Computed values

r2SCAN predicts that the MnNi₂Ge₃ (101) surface (Pnma) has a surface energy of 1.28 J m⁻².

r2SCAN predicts that the (101) surface of KSbP2S6 (P1) has a surface energy of 0.06 J m⁻².

r2SCAN+U predicts that the (112) surface of YNi2ScO7 (Imma) (no spin) (remark: may be polar) has a surface energy of 1.56 J m⁻².

r2SCAN+rVV10 gives the (010) surface of Hf2Si3 (Pmmn) a surface energy of 1.89 J m⁻².

r2SCAN+rVV10 gives the (01-12) surface of Sr2Th2As3P (R-3m) a surface energy of 0.78 J m⁻².

r2SCAN predicts that the TaCrGe (101̄0) surface (P6̄2m) has a surface energy of 2.21 J m⁻².

r2SCAN gives the Li₁₄Mg₄Cd₂ZnSi₇Te₂₈ (111̄) surface (Cm) a surface energy of 0.25 J m⁻².

r2SCAN gives the CdSe₂ (001) surface (Pbca) a surface energy of 0.22 J m⁻².